Calculated properties

formula & system & method & remark & log10 k_fwd (k_fwd in s⁻¹, adsorbed reactant) at 250 °C \\
\hline
bare Cu(111) slab & reaction RuO4 → RuO3* + O* at a full inhibitor layer of methanethiol (bound by MeSH → CH3S* + ½ H2; 6.1 per nm²), 10 Pa gas pressure, 1.48 nm² cell & transition-state theory on optB88-vdW//r2SCAN+rVV10 & not checked against measurements; the adsorbed precursor is ionized, so this holds only at about one per cell; with estimated vibrations & 9.7 \\